r²SCAN gives the As interstitial in hafnium(IV) silicate in I4₁/amd, #141 a nearest-neighbor As-O distance (charge state +5) of 1.65 Å, a nearest-neighbor As-O distance (charge state +3) of 1.74 Å, a nearest-neighbor As-O distance (charge state +1) of 1.97 Å, a nearest-neighbor As-O distance (charge state -1) of 2.03 Å, a nearest-neighbor As-Si distance (charge state -3) of 2.20 Å and a nearest-neighbor As-Si distance (charge state -5) of 2.17 Å.
HSE gives As on O's site in HfO2 in Pca21 (on the 4a site with 3 Hf + 1 O neighbours at a mean 2.21 Å) a nearest-neighbor As-O distance (charge state +7) of 1.80 Å and a magnitude of the As displacement from its lattice site for defect charge +7 of 1.76 Å.